Calculated properties

ZrMnSn [P6<sub>3</sub>/mmc] / r2SCAN / 4d orbital population per Zr atom (occupied states) 3.3 / centroid of the occupied Zr 4d PDOS (E<sub>F</sub> = 0) -1.86 eV / 3d orbital population per Mn atom (occupied states) 5.6 / centroid of the occupied Mn 3d PDOS (E<sub>F</sub> = 0) -2.95 eV / 5s orbital population per Sn atom (occupied states) 1.4 / centroid of the occupied Sn 5s PDOS (E<sub>F</sub> = 0) -8.25 eV
SrMg2FeH8 [P-3m1] / r2SCAN / K/μ 1.19 / v<sub>l</sub> 6.44 km s⁻¹ / v<sub>t</sub> 4.05 km s⁻¹ / mean sound speed 4.46 km s⁻¹ / Debye temperature T<sub>D</sub> 629 K / glass limit of κ<sub>lat</sub> 1.8 W/mK
ScZr6In [P-6m2] / r2SCAN / EFG tensor eigenvalue V<sub>zz</sub> for Sc 1.50 ×10²¹ V/m² / EFG asymmetry parameter η at the Sc site 0.00 / absolute value of eQV_zz/h at the scandium nucleus 7.99 MHz / max. NQR freq. (Sc) 1.71 MHz / EFG tensor eigenvalue V<sub>zz</sub> for In -1.62 ×10²¹ V/m² / EFG asymmetry parameter η at the In site 0.00
Ba<sub>5</sub>Pt<sub>2</sub>Ge [I4/mcm] / r2SCAN / bulk modulus B<sub>0</sub> 30 GPa
Hf2FeNiBi2 [I-42d] / r2SCAN / mean net atomic charge of Hf from Bader analysis 1.46 e / mean net atomic charge of Fe from Bader analysis -0.90 e / mean net atomic charge of Ni from Bader analysis -0.95 e / mean net atomic charge of Bi from Bader analysis -0.54 e
Pd<sub>2</sub>InSb [P2<sub>1</sub>/c] / HSE06 / calculated E<sub>gap</sub> with SO coupling 0.00 eV
MnNi<sub>4</sub>Ga<sub>3</sub> [R-3m] / r2SCAN / first-neighbor distance r(Ni–Ga) 2.45 Å / first-neighbor distance r(Mn–Ni) 2.51 Å
Cs2NaCmCl6 [Fm-3m] / r2SCAN+rVV10 / total magnetic moment 7 μB per formula unit / saturation magnetization 0.26 T
BaSrRu<sub>2</sub>Si<sub>2</sub> [P4mm] / r2SCAN+rVV10 / σ<sub>abs</sub>/V for a small spherical nanoparticle in water at λ = 400–700 nm 20 μm²/μm³ / σ<sub>abs</sub>/V for a small spherical nanoparticle in water at λ = 700–1350 nm 13 μm²/μm³
SrHf<sub>2</sub>S<sub>4</sub> [Cmcm] / HSE06 / calculated E<sub>gap</sub> with SO coupling 0.00 eV
LaFeAl<sub>9</sub> [P6<sub>3</sub>/mmc] / r2SCAN / CIE L* 85 / CIELAB a* -2 / yellowness (b*) 1 / CIELAB chroma C* 2
Ba<sub>3</sub>Ga<sub>10</sub>GeO<sub>20</sub> [C2/m] / r2SCAN / EFG tensor eigenvalue V<sub>zz</sub> for Ge -5.07 ×10²¹ V/m² / EFG asymmetry parameter η at the Ge site 0.12 / absolute value of eQV_zz/h at the germanium nucleus 24.0 MHz / max. NQR freq. (Ge) 4.00 MHz
AgCoO2 [P63/mmc] / r2SCAN+U shifted to the HSE06 gap / E<sub>onset</sub> (direct absorption, α = 1/μm) 3.52 eV / calculated onset energy in excess of the band gap E<sub>g</sub> 0.78 eV / E<sub>onset</sub> (direct absorption, α = 10/μm) 3.65 eV / direct contribution to the absorption coefficient at 589 nm 0.00 per μm / η<sub>max</sub> of an ideal 0.5 μm thick solar cell (direct transitions only) 0.9 %
V12Au3Ge [Pmmm] / r2SCAN / NN V–V separation 2.38 Å / first-neighbor distance r(V–Ge) 2.66 Å / first-neighbor distance r(V–Au) 2.71 Å
Ag<sub>2</sub>Au<sub>2</sub>In [C2/m] / r2SCAN / Ag 4d contribution to N(E<sub>F</sub>) in states per eV per Ag atom 0.041 / Au 5d contribution to N(E<sub>F</sub>) in states per eV per Au atom 0.073 / In 5s contribution to N(E<sub>F</sub>) in states per eV per In atom 0.14 / In 5p contribution to N(E<sub>F</sub>) in states per eV per In atom 0.40
Al<sub>2</sub>HfO<sub>5</sub> [Cmcm] / r2SCAN / electron mass parallel to the a-axis 0.65 m_0 / effective electron mass in the c direction 1.1 m_0 / electron m* (∥ b) 1.9 m_0